Co4PdPt5 (P4/mmm) / r²SCAN / N(EF) including spin-orbit coupling: 0.75 per eV per atom
Mg4In2Bi (I-42d) / r²SCAN / N(EF) including spin-orbit coupling: 0.43 per eV per atom
HfZr2Co (Cmcm) / r²SCAN / N(EF) including spin-orbit coupling: 0.79 per eV per atom / cohesive energy with SOC: 5.61 eV/atom
MgPd3Au4 (C222) / r²SCAN / N(EF) including spin-orbit coupling: 0.36 per eV per atom